First-principles data

* Rb2CuAgZn2Se4 (space group C2/m), -2.4% uniaxial strain along [100]: r2SCAN+D3(BJ)-ATM (remark: without LO-TO splitting) maximum zone-center phonon frequency (no LO-TO splitting) 316 cm^-1
* RhIrLa2 (space group No. 225): GGA-PBEsol (remark: without LO-TO splitting) maximum zone-center phonon frequency (no LO-TO splitting) 117 cm^-1
* WMo5C6 (space group P-6m2): GGA-PBEsol (remark: without LO-TO splitting) maximum zone-center phonon frequency (no LO-TO splitting) 738 cm^-1
* In4Sb3Bi (space group No. 215): GGA-PBEsol (remark: without LO-TO splitting) maximum zone-center phonon frequency (no LO-TO splitting) 167 cm^-1
* β-SeO2, +1.6% biaxial strain parallel to (001): PET-OMat-S+D3(BJ) (machine-learned potential) (remark: without LO-TO splitting) maximum zone-center phonon frequency (no LO-TO splitting) 887 cm^-1
* Ga5N3As2 (space group No. 160), +1% biaxial strain parallel to (10-10): GGA-PBEsol (remark: without LO-TO splitting) maximum zone-center phonon frequency (no LO-TO splitting) 615 cm^-1
* SnIn2CdO6 (space group No. 148): PET-MAD-S 1.6 (machine-learned potential) (remark: without LO-TO splitting) maximum zone-center phonon frequency (no LO-TO splitting) 663 cm^-1
* Hg4MgS4Se (space group No. 160), -0.8% biaxial strain parallel to (0001): GGA-PBEsol (remark: without LO-TO splitting) maximum zone-center phonon frequency (no LO-TO splitting) 352 cm^-1
* Ga5InSe5S (space group No. 8), pressure: 2 GPa: r2SCAN+D3(BJ) (remark: without LO-TO splitting) maximum zone-center phonon frequency (no LO-TO splitting) 341 cm^-1
* SnCu4GeS6 (space group No. 8): GGA-PBEsol (remark: without LO-TO splitting) maximum zone-center phonon frequency (no LO-TO splitting) 369 cm^-1
* Mg5S4Se (space group R3m): HSE03 (remark: without LO-TO splitting) maximum zone-center phonon frequency (no LO-TO splitting) 408 cm^-1
* LaIrZn (space group P-6m2): optB88-vdW (remark: without LO-TO splitting) maximum zone-center phonon frequency (no LO-TO splitting) 231 cm^-1
* PbK2STe (space group No. 11): r²SCAN (remark: without LO-TO splitting) maximum zone-center phonon frequency (no LO-TO splitting) 290 cm^-1
* Ti2TaSiC4 (space group No. 156): GGA-PBEsol (remark: without LO-TO splitting) maximum zone-center phonon frequency (no LO-TO splitting) 755 cm^-1
* TiAgScS4 (space group No. 74): r²SCAN (remark: without LO-TO splitting) maximum zone-center phonon frequency (no LO-TO splitting) 381 cm^-1
* FeTa5 (space group No. 123): EAM (force field) (remark: without LO-TO splitting) maximum zone-center phonon frequency (no LO-TO splitting) 198 cm^-1